First-principles data

Calculations on a free-standing (100) film of 8 cation layers cut from tetragonal (P42/nmc) Hf0.5Zr0.5O2 (indexed on a 3.6 × 3.6 × 5.2 Å cell, Hf and Zr in alternate planes, with 3 NH3 taken up on each face per 37 Å² cell) with r2SCAN+rVV10 (remark: not checked against measurements) yield an average Bader charge on the cations of cation plane 1, counting inwards from the surface (mean of the two sides) of 2.64 e, an average Bader charge on the cations of cation plane 2, counting inwards from the surface (mean of the two sides) of 2.68 e, an average Bader charge on the cations of cation plane 3, counting inwards from the surface (mean of the two sides) of 2.68 e and an average Bader charge on the cations of cation plane 4, counting inwards from the surface (mean of the two sides) of 2.68 e.
Calculations on a free-standing rutile (P42/mnm) SnO2(110) slab with 4 cation layers (2×1 cell, with 1 × (3 O replaced by 2 N) on each face per 43 Å² cell) with r2SCAN+rVV10 (remark: not checked against measurements) yield an average Bader charge on the cations of cation plane 1, counting inwards from the surface (mean of the two sides) of 2.34 e and an average Bader charge on the cations of cation plane 2, counting inwards from the surface (mean of the two sides) of 2.60 e.